Calculations on monoclinic Sr2Hf3O8 in C2/m, No. 12 with PBE0 yield an ε(0) of 14. With r2SCAN, we obtain for cubic La3Tl in Pm-3m, No. 221 a shear modulus of elasticity of 21 GPa and an elastic modulus of 53 GPa. With HSE06, on the structure from r2SCAN, of the electrons alone, at long wavelengths, we obtain for BaBi2O6 in P-31m a birefringence Δn calculated with HSE06 of 0.277 and a refractive index from the HSE06 hybrid functional of 1.941. Calculations on the tetragonal AcIr2In2(110) surface in P4/nmm, No. 129 with r2SCAN+rVV10 yield an E_surf of 1.4 J/m2. With r2SCAN+rVV10, we obtain for the orthorhombic Sc4Sb3S(010) surface in Cmmm, No. 65 an E_surf of 0.7 J/m2. Calculations on tetragonal AgAlSnTe4 in I-4, No. 82 with HSE06 yield a calculated Eg (direct) of 1.68 eV, a ρ_calc of 5.34 g cm⁻³ and an energy above the convex hull of competing phases of -2 meV per atom. With r2SCAN+U with independent particles and r2SCAN+U's gap, where absorption reaches 1 per μm, we obtain for alpha-copper(II) orthovanadate a photon energy at α = 1 × 10⁴ cm⁻¹ of 1.86 eV. With r2SCAN+rVV10, we obtain for orthorhombic LiTmSiO4 in Pnma, No. 62 an average volume per atom of 11 Å³ per atom.